DFT results

KMgZn3AsO3 (Amm2, orthorhombic) by WC (remark: doubtful: the cell and its end members may not have kept one structure) => mixing energy relative to KZn4AsO3 and KMg4AsO3 in the P-6m2 structure 8.257 meV/atom
KMg2Zn2AsO3 (Amm2, orthorhombic) by MS2 (remark: doubtful: it includes the strain energy of another functional's geometry) => mixing energy relative to KZn4AsO3 and KMg4AsO3 in the P-6m2 structure -40.26 meV/atom